First-principles data

* substitutional Ag on the Ir site in amorphous Ir45Ta55, site-averaged: RPBE on r2SCAN geometries (remark: not checked against measurements; a learned potential made the glass; only 2 sites gave a value; sites were chosen for an easy hop of the host's atom) impurity–vacancy binding energy with a neighboring V_Ir (positive values mean attraction) 0.03 eV, ΔE‡ for the hop into a neighboring Ir vacancy 0.61 eV
* substitutional Mg on the Ir site in amorphous Ir45Ta55, site-averaged: PBEsol on r2SCAN geometries (remark: not checked against measurements; a learned potential made the glass; only 2 sites gave a value; sites were chosen for an easy hop of the host's atom) impurity–vacancy binding energy with a neighboring V_Ir (positive values mean attraction) -0.30 eV